[TPSS] NbAl₁₂ intermetallic in No. 204, substitutional gallium impurity at the aluminum site (GaAl), 1 in 24 (remark: doubtful: it includes the strain energy of another functional's geometry): substitutional energy = -0.06 eV